Computed values

At the rVV10 level, ordered Cd₀.₂₅Hg₀.₇₅O (Pm, #6) (+1% (010) biaxial strain) shows a lowest optical phonon at the zone centre (negative if imaginary) of 42.24 cm⁻¹.

According to HSE06, Y₃AlN₄ (R3m, #160) has a calculated band gap of 2.58 eV.

At the rev-vdW-DF2 level, Ti₃MoC₃N (R3m, #160) (remark: doubtful: it includes the strain energy of another functional's geometry) shows an energy of formation of -1.00 eV per atom.

At the HSE06 level, PtPN (P2₁3, #198) shows a density of 11.03 g/cm³, a mean distance to the nearest neighbour of 1.846 Å, a lattice constant a of 5.249 Å, a mean distance from N to its nearest neighbour of 1.665 Å and a mean distance from P to its nearest neighbour of 1.665 Å.

At the MACE-MPA-0 (machine-learned potential) level, NbMo₃C₂N₂ (P3̄m1, #164) shows a shear modulus (Hill average) of 117.9 GPa, a Young's modulus (Hill average) of 318.4 GPa, an elastic constant C11 of 505.1 GPa, an elastic constant C12 of 236.6 GPa, an elastic constant C13 of 271.4 GPa and an elastic constant C33 of 660.7 GPa.

According to PBEsol, MgHfPtZn (F-43m) (-1.5% biaxial strain in the (001) plane) (remark: without LO-TO splitting) has a top optical phonon of 280 cm⁻¹.

According to TASK, RbTlAu2I4 (I222) has a mean electron mass of 2.28 electron masses.

At the PBEsol level, V2Cr3 (I4/mmm) (+1% biaxial strain in the (110) plane, other dimensions held) (remark: without LO-TO splitting) shows a top optical phonon of 328 cm⁻¹.

At the PBEsol level, Mn₂PtNi₉ (P3̄m1, #164) shows a density of states within about 0.4 eV of the Fermi level of 1.302 states/eV per atom, a spin polarisation near the Fermi level of -14.57 %, a shear modulus (Hill average) of 100.0 GPa, a Young's modulus (Hill average) of 258.6 GPa, a highest zone-centre vibration of the computed cell of 292.3 cm⁻¹ and a largest spin moment on one atom of 3.213 μB.

At the HSE06 level, half-Heusler MgPtSb (-1% (110) biaxial strain) (remark: without LO-TO splitting) shows a top optical phonon of 250 cm⁻¹.

At the PBEsol level, Zr₂CN (Pmmn, #59) shows an electron-phonon coupling constant λ of 0.377 and an electrons' mean free path at 300 K of 10.69 nm.

According to r2SCAN, Zn₂GeSiN₄ (I4̄2m, #121) (remark: without LO-TO splitting) has a top optical phonon of 788 cm⁻¹.

At the GFN1-xTB (tight binding) level, Ga₂AlBP₄ (P3m1, #156) (+1.5% (101̄0) biaxial strain) (remark: without LO-TO splitting) shows a top optical phonon of 629 cm⁻¹.

At the r2SCAN level, CsSr₂O₆I (R3, #146) shows a mean electron mass of 0.63 electron masses.

At the PBEsol level, D022 VAl₃ (-0.5% (110) biaxial strain) shows a density of states within about 0.2 eV of the Fermi level of 0.248 states/eV per atom, a mean Fermi velocity of 2.012 10⁵ m/s, an energy relative to the unstrained cell of 0.754 meV/atom and a mean in-plane stress, positive in tension of -1.706 GPa.

According to rev-vdW-DF2, RbSrCaO₆I (R3, #146) has a volume of 17.0 Å³ per atom.

At the HSE06 level, Bi₂O₂S (Pnnm, #58) (at 12 GPa) shows a calculated band gap of 1.50 eV.

According to PET-OMAD-S (machine-learned potential), ordered NaCl₀.₅Br₀.₅ (P4̄m2, #115) has a volume of 32.1 Å³ per atom.

At the MACE-MPA-0+D3(BJ) (machine-learned potential) level, GaBiIn₂S₆ (Cm, #8) shows an energy of formation of -0.58 eV per atom.

At the optB88-vdW level, MnFePt (Imm2, #44) (lattice fixed to that of MnFeNi) (remark: doubtful: the run may have ended in a false, metastable or unconverged electronic or spin state) shows a net moment of 0.00 μB per atom.

According to PBEsol, Zr₂Nb₂CN₃ (Cmmm, #65) has a density of states within about 0.2 eV of the Fermi level of 0.366 states/eV per atom, a shear modulus (Hill average) of 167.7 GPa, a Young's modulus (Hill average) of 419.4 GPa, a Poisson's ratio (Hill average) of 0.251, a longitudinal speed of sound in a polycrystal of 8.080 km/s and a transverse speed of sound in a polycrystal of 4.661 km/s.

According to PBEsol, Ba₄Pd₄Te₃Se (Imm2, #44) (+3% (010) biaxial strain) (remark: without LO-TO splitting) has a top optical phonon of 142 cm⁻¹.

At the LDA level, InGa₂BAs₄ (Pm, #6) (remark: doubtful: it includes the strain energy of another functional's geometry) shows an energy of formation of -0.03 eV per atom.

At the r2SCAN level, MgPt₅ (Cmmm, #65) shows a volume of 15.2 Å³ per atom.